Computed values

Formula, Symmetry, Theory, Result
Ca2AgGa5, Cmcm, r²SCAN, wavelength of the dip in reflectivity 530 nm; reflectance at the local minimum of the reflection spectrum 59 %
Pt6CuIn, P4/mmm, r²SCAN, 450 nm reflectance 61 %; 550 nm reflectance 64 %; 633 nm reflectance 66 %; 650 nm reflectance 66 %
VCoIr2, P4/mmm, r²SCAN, distance between the nearest cobalt and iridium atoms 2.62 Å; distance between the nearest vanadium and iridium atoms 2.62 Å
PuSn2Sb, P4/mmm, r²SCAN+rVV10, maximum ρλ over the transport axes 15.5 ×10⁻¹⁶ Ω m²